First-principles data

At the RPBE level, B migration by the interstitial mechanism in Fe in Im-3m (ferromagnetic, at the highest saddle for diffusion in three dimensions, B next to 4 Fe) shows a d_min(B-Fe) of 1.89 Å, a distance from B to the nearest ideal Fe lattice site of 1.60 Å and a site-to-site distance d for the B jump of 1.43 Å.